Computed values

monoclinic HfO2 [P21/c], Sr on Hf's site, charge -1, spin 1/2, about C1 symmetry, nucleus: Hf with 7 O at 2.04 to 2.23 Å, 6.77 Å from the atom with the most spin by DD-PBE0 on HSE06 geometries (remark: this charge is never the stable one; the isotropic part lacks core polarization) → A_iso(¹⁷⁷Hf) 2.18 MHz, axial part (A∥ − A_iso)/2 of the ¹⁷⁷Hf hyperfine tensor 0.24 MHz
gas-phase dissociative electron attachment e⁻ + TiH(NHMe)3 → TiH(NHMe)2 + NHMe⁻ by CCSD(T)//ωB97X-D3(BJ) (remark: not checked against measurements) → thermochemical threshold at 0 K 3.46 eV
hydroxylated wurtzite ZnO(0001) with 5.6×10¹⁴ cm⁻² bridging OH groups, reaction O-SnCl3* + H2O → O-SnCl2(OH)* + HCl (co-reactant's ligand exchange; following O-H* + SnCl4 → O-SnCl3* + HCl; the grafted Sn is bonded to one O and one OH of the surface), 1.08 nm² cell by HSE06-D3(BJ)//r2SCAN+rVV10 (remark: not checked against measurements; the polar slab has an unscreened field) → reactant adsorption energy (negative if bound) -1.41 eV, energy of the separated products relative to the separated reactants 0.68 eV, reaction energy from separated reactants to separated products, best site found 0.22 eV, energy change from separated reactants to products still adsorbed on the surface 0.16 eV, desorption energy of the gas-phase product 0.52 eV
Cl–Si(100)(2×1) with one Si–Cl bond per dimer atom, C atom (in C13H17HfO; bonded to 3 C and Hf; one of 2 alike) of reacted Hf(MeCp)2Me(OMe) (split into C13H17ClHfO (with Cl from the slab, with no bond to the surface) and CH3 (on Si)), coverage 0.42 per nm² by r2SCAN on r2SCAN+rVV10 geometries (remark: other products may be lower) → initial-state Bader charge of C (no core hole) -0.07 e, final-state Bader charge of C, including the core-hole charge -1.26 e, ΔN_Bader of the adsorbate (core-hole state minus ground state, overestimates charge transfer) 0.09, initial-state C 1s CLS range over like atoms (max − min) 0.20 eV
freestanding corundum-type Al₂O₃ (α phase, R-3c) nanosheet with (01-12) faces and a thickness of 8 cation layers, indexed on a 4.8 × 4.8 × 13.0 Å cell, 2×2 cell, bare, doped with 2 Mg for Al and 1 O vacancy per 97 Å² cell, dopants in the middle layers by r2SCAN+rVV10 (remark: not checked against measurements) → average bond-vector distortion on doping, cation layer 1 from the surface, two-face average 0.01 angstrom, average bond-vector distortion on doping, cation layer 2 from the surface, two-face average 0.02 angstrom, average bond-vector distortion on doping, cation layer 3 from the surface, two-face average 0.10 angstrom, average bond-vector distortion on doping, cation layer 4 from the surface, two-face average 0.11 angstrom
TaN [P-6m2], phosphorus trapped by the tantalum vacancy, P next to 2 N, including the vacancy's formation, P taken from PH3 with release of H2, removed Ta referred to the pure element by RPBE on rescaled r2SCAN geometries (remark: not checked against measurements) → E_sol (no ZPE) 4.85 eV, solution energy with zero-point vibrational energy (ZPVE) evaluated at the r2SCAN level 4.67 eV
oxygen vacancy (V_O) in the vicinity of the HfO₂/Si(001) interface, 2.7 Å into the amorphous HfO2 from interface 1, the upper (001) face of Si against HfO2, total charge +1, reaction: H in the O vacancy → the vacancy + H on a nearby anion by HSE06 hybrid DFT (remark: one path at one site in one model; not checked against measurements) → forward activation energy 2.67 eV, back-reaction barrier, E_b,rev 0.92 eV, E_FS − E_IS 1.75 eV
elementary step CCCHC(O)CO* + * → CCCHC(C)O* + O* on Rh(100) by r2SCAN+rVV10//rev-vdW-DF2 (remark: not checked against measurements) → energy change of the surface reaction, each species adsorbed on its own 0.03 eV
upward diffusion of subsurface silicon at the Al/Sc-terminated (111) facet of Al₃Sc, 1.1 Si atoms/nm², from its most stable site up to 2.15 Å deep to that on the surface by r2SCAN+rVV10 on rescaled rev-vdW-DF2 geometries (remark: not checked against measurements; metastable, as a structure with a displaced host atom lies lower; the saddle leads to a state with a displaced host atom; not the effective barrier, as the route passes a lower minimum that would trap the atom) → saddle-point energy relative to the initial site, ZPE not included 0.09 eV
monoclinic ZrO₂ [P2₁/c], Ca_Zr-N_O, charge +2, spin 1/2, on the O site with 3 Zr at a mean 2.09 Å, about C1 symmetry, nucleus: Zr with 7 O at 2.04 to 2.49 Å, 3.41 Å from the atom with the most spin by HSE06 hybrid DFT → ⁹¹Zr nuclear quadrupole coupling constant (NQCC) -44.8 MHz, η_EFG 0.53, net spin within the atom's Voronoi cell 0.007 electrons, s-orbital spin population in the atom's PAW sphere 0.001 electrons, local p-channel spin population (PAW-sphere projection) 0.001 electrons, d contribution to the site's PAW-sphere spin magnetisation 0.004 electrons
reactant complex of the gas-phase abstraction Co(Me-amd)2 + CH3 → Co(CH3NC(CH2)NCH3)(Me-amd) + CH4, quintet; Me-amd: N,N'-dimethylacetamidinate by PBE0-D3(BJ)//ωB97X-D3(BJ) (remark: not checked against measurements) → enthalpy minus the summed enthalpies of the isolated reactants, all at 298 K -7.9 kJ/mol
hexagonal wurtzite-phase CdS, space group P6₃mc (No. 186), with I on 6.25% of the S sites (1.2×10^21 cm^-3), periodic array of neutral dopants, at the undoped r2SCAN+rVV10 lattice, no spin-orbit coupling by HSE06 on r2SCAN geometries (remark: not checked against measurements) → number of free electrons per dopant atom 1, theoretical forbidden energy gap of the dopant-free host 2.215 eV
wurtzite GaN, Sc_Ga-v_Ga, charge -2, spin 1/2, about C1 symmetry, nucleus: Ga with 4 N at 1.92 to 1.96 Å, 1.92 Å from the atom with the most spin, the lower in isotropic coupling's size of 2 such by PBEsol on HSE06 geometries → e²qQ/h for ⁶⁹Ga 13.8 MHz, net spin within the atom's Voronoi cell -0.002 electrons
the aqueous cleavage of the Si-N bond of Si(NH2)2F-NHSiH3 (a cluster model of silicon nitride) by water (helped by H3PO4), 3 further explicit waters, etchant at 1 mol/L, an alternative to the lowest path found, associative path by ωB97M-V/SMD//B3LYP-D4 (remark: this method missed its lab check; ωB97M-V's Si-N barriers are far below those from measured etch rates) → activation free energy at 25 °C (largest rise from the reactants or any earlier minimum) 58.0 kJ/mol
amorphous indium zinc oxide with an atomic In:Zn ratio of 1:5, Zn atom (bonded to 4 O at 1.94 to 2.05 Å), defect-free, quenched sample 4 by HSE06 on r2SCAN geometries (remark: such values missed their lab check; a learned potential made the glass) → nuclear quadrupole coupling constant C_Q of ⁶⁷Zn 15.7 MHz
I-adsorbed ZrN(100) (θ = 2.4 I/nm², initially adsorbate-free surface), reaction HI(g) → I(surface) + 1/2 H2(g), 0.84 nm² cell by RPBE//r2SCAN+rVV10 (remark: not checked against measurements) → avg. reaction energy, zero to current coverage -1.92 eV
the aqueous conversion of [Cu(C5H7O2)2(H2O)2] (octahedral, doublet, ligand bound by 4 carbonyl O) to [Cu(C5H7O2)2(H2O)] (square pyramidal, doublet, ligand bound by 4 carbonyl O), balanced by liquid water; ligand, in any protonation state: acetylacetonate by r2SCAN-D4/SMD//B3LYP-D4 with no outer waters (remark: not checked against measurements) → standard Gibbs energy change at 25 °C -7.7 kJ/mol
a-Hf₀.₅Zr₀.₅O₂ on a-SiO₂, O vacancy (charge 0; 5.6 Å into the amorphous Hf0.5Zr0.5O2 from the interface; nearest its centre are Zr at 2.0 Å, Zr at 2.1 Å and O at 2.3 Å) in a stack by PBEsol on HSE06 geometries (remark: atoms' shifts narrowly missed their lab check; one small model of the interface; includes a wider rearrangement of the stack) → initial-state ΔBE(O 1s) due to the defect (single atom, higher ΔBE of 2 site types 2.7 Å from defect center) 0.14 eV, defect-induced O 1s core-level binding-energy shift without final-state effects, for an individual atom 2.8 Å from the defect centre -0.13 eV, defect-induced O 1s core-level binding-energy shift without final-state effects, for an individual atom 3.0 Å from the defect centre -0.07 eV, defect-induced O 1s core-level binding-energy shift without final-state effects, for an individual atom 3.1 Å from the defect centre -0.04 eV, defect-induced O 1s core-level binding energy shift (initial-state approximation, mean of 2 atoms at 3.2 Å from the defect centre) 0.06 eV, defect-induced ΔE_B(O 1s) (initial state, one atom 3.5 Å from the defect center, lower of 2 distinct values there) 0.02 eV
alpha-cristobalite SiO₂ (101) surface bearing 4.9 F per square nanometre, ligand transfer F* + Al(C2H5)3 → C2H5* + AlF(C2H5)2, which hands C2H5 to a top Si atom (originally bonded to 3 O and 1 F), 1.63 nm² cell by transition-state theory on HSE06-D3(BJ)//r2SCAN+rVV10 (remark: r2SCAN+rVV10 missed its lab check on barriers; a higher saddle may lie on the way) → log10 of the rate constant (s⁻¹) from the adsorbed state at 150 °C 1.9, log10 of the rate constant (s⁻¹) from the adsorbed state at 250 °C 3.8, log10 of the rate constant (s⁻¹) from the adsorbed state at 350 °C 5.0
Al₃Ti [I4/mmm], freestanding [110]-oriented nanowire, 1.33 nm in diameter,, D022 structure, 48 atoms per repeat, as Al36Ti12, 300 K, current along the wire by RPBE on rescaled r2SCAN geometries (remark: not checked against measurements) → ballistic conductance at E − E_F = -0.2 eV 5.80 G₀, ballistic conductance at E − E_F = -0.1 eV 5.40 G₀, ballistic conductance at E − E_F = +0.1 eV 5.10 G₀, ballistic conductance at E − E_F = +0.2 eV 4.02 G₀
diamond:Bi (Fd-3m host, 3.12% Bi occupancy of the C sites, 5.5×10²¹ dopants per cm³), periodic array of neutral dopants, at the undoped r2SCAN lattice, no spin-orbit coupling by HSE06 on r2SCAN geometries (remark: this method missed its lab check; dopant states pin the Fermi level, so the carrier count is an estimate) → theoretical E_g(doped) − E_g(undoped), taken between host-like band edges -0.890 eV
4H-SiC, As_Si-v_Si, on the hexagonal site of Si and the quasi-cubic site of Si, net spin 2 μB at charge +1 and 3 μB at charge 0, in a metastable form at charge +1 by HSE06 hybrid DFT (remark: the same atoms are lower as another defect; may be a broken-symmetry spin state; the spin is unsure; such barriers missed their lab check, and real ones can be far lower) → hole capture barrier E_b (classical, CCD, initial charge state q = 0) 0.21 eV, Marcus barrier height for hole trapping at the defect with charge 0 0.22 eV
reaction Al(Me-amd)Cl* → Al(Me-amd)* + Cl* on Al-terminated NiAl(100), Me-amd: N,N'-dimethylacetamidinate by r2SCAN+rVV10//rev-vdW-DF2 (remark: the same calculation in rev-vdW-DF2 missed its lab check) → activation barrier relative to the adsorbed reactant 0.93 eV
Ge(100)-(2×1), with one H on each dimer atom, etch step (*Ge)Ge(OH)3 + HF(g) → *GeH + GeF(OH)3(g) (HF breaking the last Ge-Ge back bond; once the site has reacted with 2 H2O), 1.28 nm² cell by rev-vdW-DF2//r2SCAN+rVV10 (remark: r2SCAN+rVV10 missed its lab check on barriers; may include the relief of strain in an etched pit) → backward barrier from the surface-bound products 1.56 eV